Crystal; Case; Method; Remark; Result
In-Ga-Zn oxide (amorphous, 5:1:6 metal atomic ratio); "Zn atom (bonded to 4 O; 3.20 Å from the defect) at interstitial H (charge +1; as a hydroxyl; nearest metals Zn at 2.4 Å, Ga at 2.6 Å, Zn at 2.6 Å, Zn at 2.7 Å and In at 2.8 Å)"; r2SCAN meta-GGA; "not checked against measurements; a learned potential made the glass; without the cell's charged background, about 0.2 eV higher per unit of positive charge; with the core hole its sign may differ"; "initial-state contribution to the Zn 1s binding energy shift from the average over Zn atoms in the defect-free film -0.26 eV; Zn 1s binding energy shift in the initial-state approximation, relative to the same atom without the defect 0.01 eV"
first transition state (TS1) in the aqueous reaction of H2O with Ge(OH)3-OGe(OH)3 (GeO2 model cluster, Ge-O bond cleavage); "4 further explicit waters, in pure water, associative path; at this point: Ge-O forms"; B3LYP-D4/C-PCM; -; "Ge(central)–O(leaving) bond length 1.774 Å; magnitude of the imaginary frequency ν‡ 59 cm^-1; interatomic distance r(Ge-O) for the developing bond 2.529 Å; forming bond–leaving group bond angle 82 degrees"